First-principles data

r2SCAN with HSE06 band edges run on Li2CdSiS4 in Pmn21, Ni on Li's site, in the growth that favours it most (remark: further charges may be stable) finished: defect formation energy of the +2 charge state for E_F at the valence band edge = -1.27 eV, defect formation energy of the +1 charge state for E_F at the valence band edge = -1.23 eV, defect formation energy of the 0 charge state for E_F at the valence band edge = 0.65 eV, defect formation energy of the -1 charge state for E_F at the valence band edge = 4.10 eV
r2SCAN with HSE06 band edges run on C2A (Ca2Al2O5) in Fmmm, No. 69, Al_i, Δμ at the growth limit of lowest defect ΔH_f (remark: further charges may be stable) finished: defect formation energy of the +3 charge state for E_F at the valence band edge = -8.11 eV, defect formation energy of the +1 charge state for E_F at the valence band edge = 0.59 eV
r2SCAN with HSE06 band edges run on antiperovskite BiCa3N in Pm-3m, No. 221, O_N finished: E(0/+) - E_VBM = 1.04 eV, E_CBM - E(0/+) = 0.01 eV
HSE run on Sr3AsN in Pnma, (121) surface, ending in Sr (out of 4 Sr) over 3 Sr (out of 4 Sr) and Sr, from the bulk band edges finished: E_vac − E_VBM = 1.78 eV
r2SCAN+rVV10 run on Ta2CSb2 in R-3m, No. 166 finished: exfoliation energy (E_exf) = 23.6 meV/Å², energy of exfoliation = 43 meV/atom, E_exf (lower-energy stacking) = 28.5 meV/Å², single-layer electronic density of states at the Fermi energy = 0.41 per eV per atom, monolayer WF = 4.56 eV
HSE run on cubic diamond (carbon), Sn_C–Sn_C (remark: Sn_C–Sn_C(+1) may not be converged; Sn_C–Sn_C(0) may not be converged) finished: E(0/+) - E_VBM = 2.06 eV, E_CBM - E(0/+) = 3.25 eV
HSE run on Bi3O2S3 in I4/mmm, (116) surface, ending in Bi2S over Bi, from the bulk band edges finished: E_vac − E_VBM = 4.80 eV
r2SCAN+rVV10 run on antimony(III) sulfide (Sb2S3) in C2/m, No. 12, (100) facet, outermost layer S, subsurface Sb and 2 S finished: perpendicular relaxation of the outermost sulfur atoms away from the slab's central plane = -0.23 angstrom
r²SCAN run on anti-CdI2-type dititanium monoxide, Vac_Ti^{0}, Ti-rich limit finished: ΔE_f without atomic relaxation = 3.32 eV, ΔM_tot = 0.0 μ_B
r²SCAN run on CaBaSi in Pnma, No. 62, (100) facet, outermost layer Ba, subsurface Ca, from the bulk band edges finished: E_vac − E_VBM = 1.96 eV
r²SCAN run on FeCo2Si in Fm-3m, No. 225, dilute As dopant (remark: it replaces Si) finished: enthalpy of solution at saturation = 0.78 eV, solute relaxation volume = 3.8 Å³ per solute atom
r²SCAN run on wurtzite GaN in P63mc, As on N's site next to Cd on Ga's site (remark: As_N–Cd_Ga can rearrange into a lower defect) finished: E(0/+) - E_VBM = 0.17 eV, E(−/0) - E_VBM = 1.09 eV